DFT results

## indium gold aluminum phosphide InAuAl2P4 (Pmm2), [010] axis strained uniaxially by -1.6%
DFT (PBEsol) results
lattice constant a: 3.897 Å
lattice constant b: 7.490 Å
lattice constant c: 5.889 Å
density: 4.730 g/cm³
mean distance to the nearest neighbour: 2.380 Å
shortest distance from P to its first shell of neighbours: 2.345 Å

## ordered Cd0.5Zn0.5O (P-4m2), ε_biax = +0.5% in the (100) plane
DFT (PBE) results
computed band gap: 0.00 eV

## manganese orthotellurate (Mn3TeO6) (R-3), ε_biax = -1.5% in the (11-20) plane
PET-OMat-S (machine-learned potential) results
remark: not the ground state
energy relative to the unstrained cell: 3.465 meV/atom
mean in-plane stress, positive in tension: -2.945 GPa

## YB2 (P6/mmm), on the lattice of ScB2
PET-OMAD-S (machine-learned potential) results
shear modulus (Hill average): 192.1 GPa
Young's modulus (Hill average): 466.5 GPa
elastic constant C11: 472.2 GPa
elastic constant C12: 100.7 GPa
elastic constant C13: 215.1 GPa
elastic constant C33: 457.2 GPa

## nickel indium antimonide Ni2InSb (P2_1)
DFT (r2SCAN) results
remark: doubtful: it includes the strain energy of another functional's geometry
formation energy: 0.02 eV/atom

## ordered In0.5Ga0.5AlSe3 (Cm)
GLLB-SC results
remark: doubtful
hole mass (harmonic mean over directions): 0.766 m_e

## zinc tin oxide ZnSnO2 (P4/nmm)
r²SCAN+D3(BJ) results
computed smallest direct gap: 1.616 eV

## w-BN (P63mc), +2.25% shear strain between [1-100] and [11-20]
DFT (PBEsol) results
energy relative to the unstrained cell: 3.768 meV/atom
shear stress: 9.104 GPa

## VFe intermetallic (Cmmm), fixed MoFe cell
DFT (PBE) results
magnetic moment: 0.00 μB/atom
experiment: unstrained VFe (CuZn type, Pm-3m): saturation moment per atom 0.49 μB (0 K, ordered state)

## SiGe (P3m1)
DFT (PBE) results
bulk modulus: 74 GPa

## lanthanum ferrite (LaFeO3) (R-3c), AFM, alternating (0001) planes
DFT (PBE) results
remark: doubtful: it includes the strain energy of another functional's geometry
energy relative to the ferromagnetic start: -260.5 meV per Fe atom

## calcite-type GaBO3 (R-3c), +3% biaxial strain in the (0001) plane, other dimensions held
DFT (LDA) results
computed band gap: 2.87 eV

## tungsten tin sulfide WSnS4 (Imma), [010] axis strained uniaxially by +1%
DFT (PBEsol) results
density of states within about 0.4 eV of the Fermi level: 0.391 states/eV per atom
energy relative to the unstrained cell: 0.276 meV/atom
uniaxial stress, positive in tension: 0.334 GPa

## Al5BN6 (R3), +2.4% uniaxial deformation along [0001], cell otherwise fixed
PET-MAD-S 1.6+D3(BJ) (machine-learned potential) results
energy relative to the unstrained cell: 6.275 meV/atom
uniaxial stress, positive in tension: 8.831 GPa

## titanium tungsten niobium silicide TiW2NbSi4 (Pmm2), [010] axis strained uniaxially by +2%
DFT (r2SCAN) results
volume: 15.0 Å³/atom

## Pd2Pt2GeSi (P-6m2)
DFT (LDA) results
volume: 14.1 Å³/atom

## ordered Sn0.25Ge0.5Si0.25 (Cm), [100] axis strained uniaxially by -1.5%
DFT (PBE) results
energy relative to the unstrained cell: 1.963 meV/atom
uniaxial stress, positive in tension: -1.622 GPa

## tantalum chromium nitride Ta2CrN3 (P-6)
DFT (PBEsol) results
magnetic moment: 0.19 μB/atom

## tantalum pentoxide (Ta2O5) (Cmmm), [010] axis strained uniaxially by +2%
PET-OMAD-S (machine-learned potential) results
energy relative to the unstrained cell: 4.204 meV/atom
uniaxial stress, positive in tension: 4.875 GPa

## Cd6S5Se (P3m1), ε_biax = -0.8% in the (10-10) plane
DFT (PBEsol) results
lattice constant c: 20.11 Å
density: 5.062 g/cm³
mean distance to the nearest neighbour: 2.523 Å
shortest distance from S to its first shell of neighbours: 2.509 Å
longest distance from S to its first shell of neighbours: 2.523 Å
strain normal to the (10-10) plane: 0.913 %

## hafnium vanadium oxide HfVO4 (Cmmm)
SevenNet-0 (machine-learned potential) results
volume: 11.5 Å³/atom

## magnesium cobalt niobium oxide Mg2CoNb2O8 (C2/c)
PBE+U results
largest spin moment on one atom: 2.740 μB

## FeNiP2Br2 (Pm), pressurized to 9 GPa
DFT (PBEsol) results
lattice constant a: 5.024 Å
lattice constant b: 3.303 Å
lattice constant c: 5.521 Å
density: 6.097 g/cm³
mean distance to the nearest neighbour: 2.220 Å
shortest distance from Ni to its first shell of neighbours: 2.161 Å

## Ga3Sb2N, sheet
HSE03 results
remark: doubtful: the step to a band edge, which was taken from another method's bands, may not hold here
computed band gap: 0.00 eV